DFT results

At the HSE level, Ba2Al2O5 (space group P4/mmm, #123) shows a computed band gap of 2.69 eV.